First-principles data

[r2SCAN with HSE06 band edges] strontium metaniobate (P21/c, #14), point defect Sr_i (remark: further charges may be stable): emission FWHM at room temperature for hole capture in charge state +1 = 0.65 eV
[r2SCAN with HSE06 band edges] Tb3ONSe2 (C2/m, #12), point defect V_O (remark: further charges may be stable): emission FWHM at room temperature for hole capture in charge state +1 = 0.48 eV
[r2SCAN with HSE06 band edges] Mg3ZnS4 (P-43m, #215), point defect Li_Zn: emission linewidth at room temperature for electron capture by the 0 charge state = 0.52 eV
[r2SCAN+rVV10 with HSE06 band edges] TlLaGeSe4 (Pbca, #61), point defect Mg_La: emission linewidth at room temperature for electron capture by the 0 charge state = 0.46 eV